DFT results

the reaction Rh(MeCp)(chd)* → Rh(chd)* + (MeCp)* on Rh(111) precovered with 7.6 O per nm², 1.57 nm² cell, chd: 1,3-cyclohexadiene
functional: r2SCAN+rVV10//rev-vdW-DF2
remark: the same calculation in rev-vdW-DF2 missed its lab check on clean surfaces' barriers; the layer has a lower arrangement that the search missed; the energy of spin polarization is rev-vdW-DF2's; the search may have missed a lower arrangement of the layer; the clean surface's value is doubtful; the slab's lower magnetic state isn't used; it binds differently on the clean surface
energy of the transition state less that on the clean surface, both relative to the gas: 1.04 eV